Calculated properties

r²SCAN+rVV10 predicts that Ba6PtTi5O18 [P3m1] has a total magnetic moment per atom of 0.00 μ_B/atom.
r²SCAN predicts that C$_4$DyNd [C2/m] (remark: 4f moments left out) has a total magnetic moment per atom of 0.00 μ_B/atom.
HSE predicts that wurtz-stannite CdGeLi$_2$S$_4$ has a total magnetic moment per atom of 0.00 μ_B/atom.
r²SCAN gives BiTe$_3$Zr$_4$ [P$\bar{6}$m2] a total magnetic moment per atom of 0.00 μ_B/atom.
r²SCAN predicts that CaHg(CO3)2 [R-3] has a total magnetic moment per atom of 0.00 μ_B/atom.
r²SCAN predicts that LiSnTe$_2$ [C2/c] has a total magnetic moment per atom of 0.00 μ_B/atom.
HSE predicts that AgSeTl [Pnma] has a total magnetic moment per atom of 0.00 μ_B/atom.
r²SCAN+rVV10 gives alpha-CoSn$_3$ a total magnetic moment per atom of 0.00 μ_B/atom.